Computed values

| Compound | Symmetry | Case | Theory | Result |
|---|---|---|---|---|
| GaAl₂Sb₃ | No. 156 | - | GLLB-SC | hole conductivity effective mass (directional harmonic mean) 0.121 mₑ |
| matlockite-type SrFCl | P4/nmm | +3% uniaxial strain along [100], other dimensions held | DFT (r2SCAN) | hole conductivity effective mass (directional harmonic mean) 1.579 mₑ |
| Sc2Ga2AlN5 | C2/m | on the lattice of Sc2In2AlN5 | DFT (r2SCAN) | hole conductivity effective mass (directional harmonic mean) 0.451 mₑ |
| ScInAl₂O₆ | No. 146 | - | DFT (PBEsol) | hole conductivity effective mass (directional harmonic mean) 1.984 mₑ; Hill shear modulus 101.2 GPa; VRH Young's modulus 257.0 GPa; C11 377.2 GPa; C12 167.2 GPa |
| CuSbC₂O₆ | No. 148 | at 4.5 gigapascals | DFT (PBEsol) | hole conductivity effective mass (directional harmonic mean) 2.287 mₑ |
| Ca₂Mg₄AsBi₃ | No. 8 | - | DFT (PBE) | hole conductivity effective mass (directional harmonic mean) 0.111 mₑ |
| Mg2TiSiO6 | R3 | - | r2SCAN+rVV10 | hole conductivity effective mass (directional harmonic mean) 1.607 mₑ |
| Sc₂Ge₂Te₅ | No. 164 | at 4 gigapascals | GLLB-SC | hole conductivity effective mass (directional harmonic mean) 0.210 mₑ |